RbIn5S8 (C2/m) / DFT (r2SCAN) / 44 component of the elastic stiffness tensor in Voigt notation 16.8 GPa / 55 component of the elastic stiffness tensor in Voigt notation 14.7 GPa / 66 component of the elastic stiffness tensor in Voigt notation 5.8 GPa / 15 component of the elastic stiffness tensor in Voigt notation -1.9 GPa / 25 component of the elastic stiffness tensor in Voigt notation 2.1 GPa / 35 component of the elastic stiffness tensor in Voigt notation 3.0 GPa